First-principles data

Formula & Space group & Method & Magnetic moment [Bohr magnetons per atom] \\
\hline
ordered W$_{0.5}$Mo$_{0.5}$O$_3$ & No. 7 & DFT (r2SCAN) & 0.00 \\